Simulation summary

In the lab, PbTiO3 (P4mm) shows an electronic permittivity of 7 (300 K). With DFT (LDA), we obtain for cubic PTO a min. optical phonon freq. at Γ (imag. as negative) of -139.4 cm-1 and a mean electronic dielectric constant ε∞ of 8.579.